First-principles data

bare Ir(111) surface, surface Ir atom (bonded to 9 Ir, and to C and Co of the adsorbate; level with the adsorbate-free surface's top heavy atom) beside intact adsorbed CoCp(CO)2, at a coverage of 0.98/nm² by r²SCAN ΔSCF on r²SCAN+rVV10 geometries (remark: its lab check passed, but had no case like this; partly dissociated, with a bond stretched by over 18%; at best metastable, as a reacted form is lower) → iridium 4f7/2 electron binding energy below the Fermi level after calibration against a single experimental peak 60.61 eV, Ir 4f7/2 BE shift from the substrate signal -0.19 eV, Ir 4f7/2 initial-state shift vs. the substrate line -0.29 eV, final-state term of ΔE_B(Ir 4f7/2) relative to the substrate peak 0.10 eV